Simulation summary

When the third transition state in the aqueous cleavage of the B-N bond of B(NH2)2-NHB(NH2)2 (a cluster model of boron nitride) by HF (3 further explicit waters, etchant at 1 mol/L, associative path; at this point: H transfer) is calculated with B3LYP-D4/C-PCM, the d(B–N) for the bond to the leaving group is 1.609 angstrom and the magnitude of the imaginary vibrational frequency is 890 cm-1.